Simulation summary

Q: What does RPBE//r2SCAN+rVV10 give for a neutral Al atom on In's site in clean InP(111)A-(2×2) surface (1.80 nm² surface cell) (remark: r2SCAN+rVV10 missed its lab check)?
A: The segregation energy from the fifth atomic layer to the top atomic layer (negative if favourable) is 0.35 eV and the segregation energy from the fifth atomic layer to the third atomic layer (negative if favourable) is -0.03 eV.